{"compound": "trigonal KMgPuCl6", "space_group": "P-31c", "method": "r2SCAN+U", "other spins edge below the valence band top [eV]": 1.85, "other spins edge above the conduction band bottom [eV]": 1.69}
{"compound": "monoclinic NiMn2I6", "space_group": "C2/m", "method": "r2SCAN+U+rVV10", "other spins edge below the valence band top [eV]": 0.37, "other spins edge above the conduction band bottom [eV]": 1.21}
{"compound": "BaCuCrS3", "space_group": "Cmcm", "method": "r2SCAN", "other spins edge below the valence band top [eV]": 0.04, "other spins edge above the conduction band bottom [eV]": 0.81}
{"compound": "Rb2KVI6", "space_group": "R-3", "method": "r2SCAN+U+rVV10", "other spins edge below the valence band top [eV]": 0.04, "other spins edge above the conduction band bottom [eV]": 1.26}